First-principles data

* a free-standing (112) film of 8 cation layers cut from tetragonal (P42/nmc) Hf0.5Zr0.5O2, indexed on a 3.6 × 3.6 × 5.2 Å cell, Hf and Zr in alternate planes, with 3 × (O replaced by 2 F) on each face per 37 Å² cell: r²SCAN+rVV10 (remark: not checked against measurements; the film left that phase as it relaxed, and what it became depends on the search) layer-averaged bond length for cation layer 1 (layer 1 outermost, both faces averaged) 2.050 Å, layer-averaged bond length for cation layer 2 (layer 1 outermost, both faces averaged) 2.132 Å, layer-averaged bond length for cation layer 3 (layer 1 outermost, both faces averaged) 2.171 Å, layer-averaged bond length for cation layer 4 (layer 1 outermost, both faces averaged) 2.101 Å
* free-standing (001) slab of monoclinic (P21/c) ZrO2 with 8 cation layers, with 2 × (O replaced by 2 F) on each face per 27 Å² cell: r²SCAN+rVV10 (remark: not checked against measurements) layer-averaged bond length for cation layer 1 (layer 1 outermost, both faces averaged) 2.094 Å, layer-averaged bond length for cation layer 2 (layer 1 outermost, both faces averaged) 2.147 Å, layer-averaged bond length for cation layer 3 (layer 1 outermost, both faces averaged) 2.144 Å, layer-averaged bond length for cation layer 4 (layer 1 outermost, both faces averaged) 2.144 Å
* freestanding (101)-oriented tetragonal HfO2 (P42/nmc) thin film with a thickness of 5 cation layers, indexed on a 3.6 × 3.6 × 5.2 Å cell, with 4 × (O replaced by 2 F) on each face per 45 Å² cell: r²SCAN+rVV10 (remark: not checked against measurements; it may have no barrier to the lower form; only metastable) layer-averaged bond length for cation layer 1 (layer 1 outermost, both faces averaged) 2.089 Å, layer-averaged bond length for cation layer 2 (layer 1 outermost, both faces averaged) 2.111 Å, layer-averaged bond length for cation layer 3 (layer 1 outermost, both faces averaged) 2.133 Å